Simulation summary

When Hf incorporated on the Al sublattice complexed with N incorporated on the O sublattice in corundum (aluminum oxide) (charge +1, spin 1/2, about C1 symmetry, nucleus: O with 4 Al at 1.86 to 1.98 Å, 2.66 Å from the atom with the most spin) is calculated with r2SCAN on HSE06 geometries, the ¹⁷O NQCC is 2.33 MHz and the atomic spin population (Voronoi partitioning) is 0.022 electrons. We ran DD-PBE0 on HSE06 geometries on In incorporated on the Hf sublattice complexed with Ta incorporated on the Hf sublattice in baddeleyite-type hafnia (charge +1, spin 1/2, about C1 symmetry, nucleus: O with 3 Hf at 2.04 to 2.19 Å, 2.7 Å from the atom with the most spin) (remark: the sign means little, as η is near 1) and found that its ¹⁷O NQCC is -1.65 MHz. We ran r2SCAN on HSE06 geometries on Nb incorporated on the Zr sublattice complexed with interstitial H in monoclinic zirconium dioxide (P2$_{1}$/c, no. 14) (charge -1, spin 1/2, about C1 symmetry, nucleus: O with 2 Zr at 2.02 to 2.10 Å, 1 Nb at 2.10 Å and 1 H at 2.13 Å, 2.1 Å from the atom with the most spin) and found that its ¹⁷O NQCC is -1.88 MHz and its atomic spin population (Voronoi partitioning) is 0.032 electrons.